With r2SCAN+rVV10//rev-vdW-DF2, we obtain for the reaction MoCp(CO)2(NO)* → Mo(CO)2(NO)* + (Cp)* on Mo(110) precovered with 9.1 CO per nm² (1.75 nm² cell) (remark: the same calculation in rev-vdW-DF2 missed its lab check on clean surfaces' barriers; an adsorbed state may be short-lived; a lower path may have been missed; only an estimate, as no saddle converged) an Ea from the adsorbed reactant of 4.86 eV. Calculations on cyclo[CCH2CH2CHCHCH2CHCH]* → cyclo[CCH2CH2CHCCH2CHCH]* + H* on Rh(100) with optB88-vdW//rev-vdW-DF2 (remark: the same calculation in rev-vdW-DF2 missed its lab check) yield an Ea from the adsorbed reactant of 0.34 eV. Calculations on the reaction H2O* → OH* + H* on Ru(0001) precovered with 2.9 CH2CHCH2 per nm² (1.02 nm² cell) with optB88-vdW//rev-vdW-DF2 (remark: the same calculation in rev-vdW-DF2 missed its lab check on clean surfaces' barriers) yield an Ea from the adsorbed reactant of 0.64 eV and a transition-state energy relative to the separately adsorbed products of 1.16 eV. With RPBE//rev-vdW-DF2, we obtain for the reaction SiHF* → SiH* + F* on Ir(100) an Ea from the adsorbed reactant of 1.56 eV.